LAK predicts that WReO6 [#123] (under uniaxial strain of +3% in the [001] direction) has a density of states within about 0.2 eV of the Fermi energy of 0.181 states/eV per atom, an energy relative to the unstrained structure of 21.36 meV atom⁻¹ and a tension-positive uniaxial stress of 16.50 GPa. revPBE predicts that In2GaAlO6 [#146] (under uniaxial strain of -1% in the [0001] direction) has a hole effective mass m_h* harmonically averaged over directions of 1.769 m_0. rev-vdW-DF2 predicts that SiSSe [#156] has a compression modulus of 43 GPa. MACE-MPA-0 (machine-learned potential) predicts that cesium niobate [#99] (remark: without LO-TO splitting) has a maximum zone-center phonon frequency (no LO-TO splitting) of 812 cm⁻¹.